compound & symmetry & method & result \\
\hline
Bi2MgO4 & C2/m & r2SCAN & E_form -1.72 eV atom⁻¹ \\
Zn3BeS4 & R3m & strained cells' stresses (r²SCAN+rVV10) & longitudinal modulus used as AMSET input 137 GPa \\